Calculated properties

Calculations on neutral interstitial Ga (Gaᵢ) in GaAl₃As₄ (Amm2) (64-atom cell, from the pure elements) with MACE-MPA-0 (machine-learned potential) yield a defect formation energy of 1.86 eV.